DFT-r2SCAN run on amorphous InGaZnO4, Ga atom (with a share of the trapped electrons; neighbours O at 1.83, 1.86 and 1.87 Å; nearest metal In at 2.75 Å; 1.43 Å from the defect) at an O vacancy holding one H (charge -1; as H on metal; the missing O was bonded to 1 In, 1 Ga and 1 Zn; nearest metals Ga at 1.4 Å, In at 1.7 Å, Zn at 2.2 Å, Zn at 3.3 Å and In at 3.5 Å) (remark: a learned potential made the glass; metals trap two of the electrons, and in HSE06 such forms are almost never as stable as charge +1) finished: gain ΔNs in sphere-integrated s-state occupation, referenced to the same atom in the defect-free system = 0.06
DFT (LDA) run on HfO2 in the centrosymmetric, antipolar orthorhombic Pbca structure, 0% biaxial strain relative to the polar phase's (101) plane, lowest-energy orientation for this phase (remark: not checked against measurements) finished: minimum pseudocubic lattice parameter = 4.977 Å, intermediate pseudocubic lattice constant = 4.997 Å, maximum pseudocubic lattice parameter = 5.170 Å
r2SCAN ΔSCF on r2SCAN+rVV10 geometries run on α-cristobalite SiO2(101) with 4.9 Q³ silanols/nm², surface O atom (bonded to Si, and to Al of the adsorbate; 0.3 Å below the adsorbate-free surface's top heavy atom) beside the adsorbed product of the step O-AlMe2* + H → O-AlMe* + CH4 (earlier: AlMe3 monomer binds at O-H and loses Me as CH4), at a coverage of 0.61/nm² (remark: its lab check passed, but had no case like this; the product may have lower forms) finished: O 1s XPS binding energy referred to the vacuum level of the surface before adsorption and calibrated to a single measured peak = 536.61 eV, O 1s CLS relative to the substrate component = -1.36 eV, initial-state contribution to the O 1s core-level shift relative to the substrate peak = -1.05 eV, final-state contribution to the O 1s core-level shift relative to the substrate peak = -0.31 eV